First-principles data

| crystal | space group | case | functional | remark | result | experiment |
|---|---|---|---|---|---|---|
| AlIrRuTi | F-43m | (110) face, t_film = 10.7 Å | r2SCAN+SOC | - | calculated E_gap 0.00 eV | - |
| ZnLa3N | R-3c | - | SCAN+rVV10 | - | density of electronic states g(E) within roughly 0.2 eV on either side of the Fermi level 0.433 states/eV per atom | - |
| Cd2Gd | P6/mmm | (11-20) face, t_film = 4.9 Å | HSE06 | doubtful: it includes the strain energy of another functional's geometry | surface energy per unit area 0.95 J/m^2 | - |
| ZnMoNb2 | P4/mmm | (110) face, t_film = 9.2 Å | HSE06 | - | calculated E_gap 0.00 eV | - |
| WMnO4 | Cmcm | v_W^×, 36-atom supercell | PBEsol+DMFT | not the ground state | long-time d-shell moment in the paramagnet (maximum over sites) 4.831 μB; largest instantaneous d-shell moment m_inst 4.848 μB | - |
| Zn2CaRb2Se4 | C2/m | - | GGA-PBEsol | - | average volume per atom 27.2 Å³ per atom | - |
| Fe3Ga2 | R-3m | (10-11) surface, 13.5 Å film | GGA-PBEsol | - | net spin moment 1.27 μB per atom | - |
| Ga4PdPt3Ba2 | C222 | - | GGA-PBEsol | - | density of electronic states g(E) within roughly 0.4 eV on either side of the Fermi level 0.537 states/eV per atom | - |
| Ti2ScN3 | Immm | - | GGA-PBEsol | - | lowest optical-branch frequency at the BZ center (negative for an imaginary mode) 225.2 cm-1 | - |
| Au7Pd | Fm-3m | - | TM | - | density of electronic states g(E) within roughly 0.4 eV on either side of the Fermi level 0.280 states/eV per atom | - |
| SnZrCa2S6 | P21/c | - | GGA-PBEsol | - | average volume per atom 21.6 Å³ per atom | - |
| Ge7Si3 | I-4m2 | v_Ge^× (site 3 of 4), 50-atom supercell | GFN1-xTB (tight binding) | - | calculated energy gap between occupied and unoccupied states 0.000 eV | - |
| Zn3Mg2S3Te2 | R3m | Zn_Te^× (next to 4 Zn), 30-atom supercell | HSE06 | - | calculated width of the largest electronic gap close to EF 1.052 eV; calculated energy gap between occupied and unoccupied states 1.052 eV | - |
| SnCu6O8 | Fm-3m | v_O^×, 30-atom supercell | r²SCAN | - | density of electronic states g(E) within roughly 0.4 eV on either side of the Fermi level 0.435 states/eV per atom | - |
| In2CuAu6 | P42/mnm | (001) face, t_film = 4.0 Å | r²SCAN | doubtful | E_vac − EF 4.05 eV | - |
| Sc2Ge2Te5 | Cm | (010) face, t_film = 5.8 Å | GGA-PBEsol | - | conduction band minimum below the vacuum level 3.80 eV | - |
| SnCa2S3O | Pmc21 | - | HSE06 | - | average distance from S to the nearest atom 2.515 Å | - |
| IrMg4Ca | Pmma | Fe_Ir, substituted fraction x = 1/4 | PBEsol+DMFT | - | long-time d-shell moment in the paramagnet (maximum over sites) 1.907 μB; largest instantaneous d-shell moment m_inst 2.164 μB | - |
| Ni2YbSi2 | I4/mmm | - | r2SCAN+SOC | - | density of electronic states g(E) within roughly 0.4 eV on either side of the Fermi level 2.276 states/eV per atom | - |
| Sn4PbS5 | I4 | (100) face, t_film = 4.6 Å | HSE06 | - | calculated lowest direct bandgap 1.070 eV | - |
| Sc4AsTe3 | Cmmm | Ni substituting for As, 1 in 4 | LDA | doubtful: it includes the strain energy of another functional's geometry | energy of substitution 2.57 eV | - |
| InCu5 | P-62m | (10-10) face, t_film = 11.9 Å | HSE06 | doubtful | density of electronic states g(E) within roughly 0.2 eV on either side of the Fermi level 0.314 states/eV per atom | - |
| La5Ca | P4/mmm | Hf_Ca, substituted fraction x = 1/4 | r²SCAN | - | energy of substitution 1.05 eV | - |
| Mo2W5Ta | I4/mmm | v_Mo^×, 32-site supercell, all Δμ = 0 relative to the elemental phases | HSE06 | doubtful: it includes the strain energy of another functional's geometry | E_f 4.96 eV | - |
| chalcopyrite CuGaTe2 | I-42d | Cr substituting for Ga, 1 in 10 | HSE06 | doubtful: the k-mesh, or the interpolation on it, may be too coarse | calculated width of the largest electronic gap close to EF 0.687 eV | undoped CuGaTe2 (chalcopyrite, I-42d): band gap 1.23 eV |
| Au3Ge2 | P-1 | (010) surface, 21.0 Å film | LDA | - | E_vac − EF 4.68 eV | - |
| GaTlO2 | Ima2 | - | GGA-PBEsol | - | effective mass of electrons 0.47 m_0 | - |
| FrNiBr3 | P63/mmc | neutral Ni-on-Br antisite, 30-atom cell | r2SCAN+rVV10 | - | M_tot per cell 11 μB; largest atomic spin magnetic moment 1.544 μB | - |
| stannite HgCu2GeTe4 | I-42m | (100) face, t_film = 15.3 Å | HSE06 | - | E_vac − E_VBM 4.92 eV | - |
| Al7AgCa2 | P-4m2 | Cd_Ag, substituted fraction x = 1/4 | r²SCAN | - | energy of substitution 0.21 eV | - |
| Cu2MgSiSe4 | Pmn21 | Co_Cu, substituted fraction x = 1/8 | GGA-PBEsol | - | energy of substitution 1.17 eV | - |
| Zr3S2Te4 | P3m1 | - | HSE06+D3(BJ) | doubtful | density of electronic states g(E) within roughly 0.4 eV on either side of the Fermi level 0.149 states/eV per atom | - |